First-principles data

Within RPBE, adsorbed Br2 on the distorted bare c-TaN(100) surface (coverage 0.65 per nm², reacted: split into 2 × Br (on Ta), 1 Br-Br bond opened) (remark: the thin slab distorts; the surface is metastable, as it has a lower form) is found to have a min. d(Br–Ta), adsorbate Br to surface Ta of 2.58 Å.